Simulation summary

At the DFT-r2SCAN level, In₄Ga₂P₃As₃ in Cm (ε_[001] = +2%, uniaxial) shows a strain energy per atom of 2.101 meV atom⁻¹ and a uniaxial stress (tension positive) of 1.395 GPa.
At the rVV10 level, SnGeTe₂ in Pmn2₁ (-2.25% biaxial strain in (010), no Poisson relaxation) shows a strain energy per atom of 8.155 meV atom⁻¹ and a ⟨σ∥⟩ (tension positive) of -1.833 GPa.